Computed values

formula & space group & system & theory & remark & result \\
\hline
TiVGe(101) surface & P4/nmm & 9.5 Å film & DFT-LDA & - & work function φ 3.19 eV \\
Ti$_{2}$Ag$_{5}$(110) surface & I4/mmm & 10.2 Å film & r²SCAN & - & density of states within about 0.2 eV of the Fermi energy 0.664 states/eV per atom \\
Ag$_{2}$V$_{3}$S$_{6}$Se & P31m & - & r²SCAN & - & cell length a 5.517 angstrom; c-axis lattice parameter 7.847 angstrom \\
B$_{5}$N$_{2}$PAs$_{2}$ & Cm & Va$_{\mathrm{N}}^{×}$ defect (site 1 of 2), 30-atom cell, from the pure elements & HSE & doubtful: it includes the strain energy of another functional's geometry & ΔE$_{f}$ 4.21 eV \\